Computed values

1. Ge–GaAs0.0625P0.4375Sb0.5 heterointerface on Ge(110): HSE06 with spin–orbit coupling hole barrier from the first layer into the second 0.153 eV, calculated first layer's gap 0.716 eV, calculated second layer's gap 1.01 eV
2. AgNbO3/CaSn0.5Ge0.5O3 on CaSn0.5Ge0.5O3(001): a dielectric-dependent hybrid with spin–orbit coupling hole barrier from the first layer into the second 1.63 eV, calculated first layer's gap 1.99 eV, calculated second layer's gap 4.91 eV
3. PbTiO3–K0.5Na0.5SbO3 heterointerface on Ba0.5Pb0.5TiO3(001): a dielectric-dependent hybrid with spin–orbit coupling hole barrier from the first layer into the second 1.68 eV, calculated first layer's gap 2.42 eV, calculated second layer's gap 2.16 eV
4. β-AlGaO3/β-Al1.5Ga0.5O3 on β-Al1.5Ga0.5O3(001): a dielectric-dependent hybrid with spin–orbit coupling (remark: this method failed a lab check: barrier for holes) hole barrier from the first layer into the second 0.165 eV
5. CaSnO3/BiGa0.5In0.5O3 on SrHf0.25Ti0.75O3(001): a dielectric-dependent hybrid with spin–orbit coupling hole barrier from the first layer into the second -1.68 eV, calculated first layer's gap 5.00 eV, calculated second layer's gap 3.55 eV
6. KNbO3–KTaO3 heterointerface on SrTiO3(001): a dielectric-dependent hybrid with spin–orbit coupling hole barrier from the first layer into the second 0.199 eV, calculated first layer's gap 2.98 eV, calculated second layer's gap 3.85 eV
7. ZnO–Mg0.25Cd0.25Zn0.5O heterointerface on Cd0.25Zn0.75O(0001): HSE06 with spin–orbit coupling (remark: this method failed a lab check: barrier for holes) hole barrier from the first layer into the second 0.117 eV
8. BiAlO3–NaSbO3 heterointerface on LSAT(001): a dielectric-dependent hybrid with spin–orbit coupling hole barrier from the first layer into the second 1.32 eV, calculated first layer's gap 2.88 eV, calculated second layer's gap 3.63 eV